Simulation summary

r2SCAN predicts that an O atom (bonded to 1 In, 1 Ga and 1 Zn; 3.51 Å from the defect) at interstitial H (charge +1; as a hydroxyl; nearest metals Zn at 2.6 Å, Zn at 2.6 Å and In at 3.1 Å) in amorphous InGaZnO4 of low density (4.75 g/cm³) (remark: not checked against measurements; a learned potential made the glass; without the cell's charged background, about 0.2 eV higher per unit of positive charge; with the core hole its sign may differ) has an initial-state contribution to the O 1s binding energy shift from the average over O atoms in the defect-free film of -0.12 eV and an initial-state contribution to the O 1s binding energy shift, referenced to the same atom with no defect present of 0.49 eV. r2SCAN predicts that an O atom (bonded to 2 In and 2 Zn; 3.21 Å from the defect) at an O vacancy holding one H (charge +1; as H on metal; the missing O was bonded to 3 In; nearest metals In at 2.1 Å, In at 2.2 Å, In at 2.6 Å, Zn at 3.3 Å and Zn at 3.5 Å) in amorphous indium gallium zinc oxide with an atomic ratio of In:Ga:Zn = 3:1:2 (remark: not checked against measurements; a learned potential made the glass; without the cell's charged background, about 0.2 eV higher per unit of positive charge; with the core hole its sign may differ) has an initial-state contribution to the O 1s binding energy shift from the average over O atoms in the defect-free film of -0.04 eV and an initial-state contribution to the O 1s binding energy shift, referenced to the same atom with no defect present of 0.06 eV. r2SCAN gives an O atom (bonded to 1 In, 1 Ga and 1 Zn; 2.55 Å from the defect) at an O vacancy (charge +2; the missing O was bonded to 1 In, 1 Ga and 1 Zn; nearest metals Zn at 2.0 Å, Ga at 2.5 Å, In at 2.5 Å, Zn at 3.2 Å and Ga at 3.6 Å) in amorphous In-Ga-Zn oxide (In:Ga:Zn = 4:2:3) (remark: not checked against measurements; a learned potential made the glass; without the cell's charged background, about 0.2 eV higher per unit of positive charge; with the core hole its sign may differ) an initial-state contribution to the O 1s binding energy shift from the average over O atoms in the defect-free film of 0.16 eV and an initial-state contribution to the O 1s binding energy shift, referenced to the same atom with no defect present of 0.40 eV. r2SCAN predicts that an O atom (neighbours Zn at 1.91 Å (which has 4 O), In at 2.04 Å (5 O), In at 2.10 Å (5 O); 3.45 Å from the defect) at an O vacancy holding one H (charge -1; as H on metal; the missing O was bonded to 2 In and 1 Ga; nearest metals Ga at 2.0 Å, In at 2.7 Å, In at 3.0 Å, In at 3.1 Å and In at 3.4 Å) in amorphous In-Ga-Zn oxide (In:Ga:Zn = 10:1:1) (remark: not checked against measurements; a learned potential made the glass; it may ionize in a larger cell; metals trap two of the electrons, and in HSE06 such forms are almost never as stable as charge +1; includes a lasting rearrangement of the glass; without the cell's charged background, about 0.2 eV higher per unit of positive charge; with the core hole its sign may differ) has an initial-state contribution to the O 1s binding energy shift from the average over O atoms in the defect-free film of -0.48 eV and an initial-state contribution to the O 1s binding energy shift, referenced to the same atom with no defect present of -0.84 eV.